Calculated properties

Formula  System  Functional  Remark  ⁶⁷Zn quadrupole coupling constant (C_Q) [MHz]  Electric field gradient asymmetry parameter
reduced-density amorphous InGaZnO4 (ρ = 5.53 g cm⁻³)  Zn atom (bonded to 5 O; 3.65 Å from the defect) at an O vacancy holding one H (charge +1; as H on metal; the missing O was bonded to 3 In and 1 Zn; nearest metals In at 1.8 Å, In at 2.5 Å, In at 2.8 Å, In at 2.9 Å and Zn at 3.0 Å)  r²SCAN  such values missed their lab check; a learned potential made the glass  -4.7  0.15